Formula & Symmetry & Case & Theory & Remark & Result \\
\hline
strontium aluminum fluoride & P2$_{1}$/c & v$_\text{F}$ center, 4e site (0.22, 0.61, 0.85) & r²SCAN with HSE06 band edges & - & ZPL position for hole capture by a center of charge 0 7.67 eV; lattice relaxation energy for hole capture by the 0 charge state 2.51 eV; average phonon energy for hole capture in charge state 0 49 meV; lower bound on the Huang–Rhys factor S for hole capture in charge state 0 50.8; classical NMP hole-capture barrier (initial charge state 0) 2.66 eV; vertical emission energy for radiative hole capture by the 0 state 5.16 eV \\
ferroelectric lithium niobate & R3c & B$_\text{Li}$ center & r²SCAN with HSE06 band edges & further charges may be stable & ZPL position for hole capture by a center of charge +1 4.14 eV; lattice relaxation energy for hole capture by the +1 charge state 0.79 eV; average phonon energy for hole capture in charge state +1 91 meV; lower bound on the Huang–Rhys factor S for hole capture in charge state +1 8.7; classical NMP hole-capture barrier (initial charge state +1) 3.55 eV; vertical emission energy for radiative hole capture by the +1 state 3.35 eV \\
silver ditungstate & P$\bar{1}$ & N$_\text{O}$ center, atomic position 2i: 0.11, 0.14, 1.0 & r²SCAN with HSE06 band edges & - & zero-phonon energy for electron capture at a centre of charge 0 1.88 eV; relaxation energy for electron capture in charge state 0 0.31 eV; average vibrational quantum for electron capture by a centre of charge 0 58 meV; lower limit on the Huang–Rhys factor for electron capture by a center of charge 0 5.4; classical electron capture barrier ΔE$_{b}$ (initial charge 0) 1.96 eV; peak emission energy E$_{em}$ for electron capture at charge 0 (if radiative) 1.57 eV \\
Al$_{3}$InSb$_{4}$ & P$\bar{4}$3m & Sb$_\text{i}$ center & r²SCAN+rVV10 with HSE06 band edges & - & ZPL position for hole capture by a center of charge 0 0.78 eV; lattice relaxation energy for hole capture by the 0 charge state 0.55 eV \\